Simulation summary

| compound | space group | system | theory | atomic volume [Å³/atom] |
|---|---|---|---|---|
| CoNiGeSi | Pmn21 | - | PBEsol | 12.2 |
| CuGa3As2Se2 | P-4m2 | at 1.5 GPa | SCAN0 | 21.5 |
| Hf2FeCoAl8 | I4/mmm | - | HISS | 15.3 |
| BaSSe<sub>2</sub> | P-42<sub>1</sub>m, no. 113 | -1% uniaxial strain along [100] | HSE06 | 28.0 |
| Cd-Sc-Ag compound CdSc<sub>3</sub>Ag<sub>2</sub> | P4/mmm, no. 123 | - | PBEsol | 20.0 |
| Fe-Ir-Rh compound FeIr<sub>2</sub>Rh | I-4m2, no. 119 | at 2 GPa | r²SCAN | 13.6 |
| BrCl<sub>2</sub>In | C2/m, no. 12 | - | rVV10 | 28.4 |
| indium gallium nitride InGaN<sub>2</sub> | R-3m, no. 166 | - | PET-OMAD-S (machine-learned potential) | 11.0 |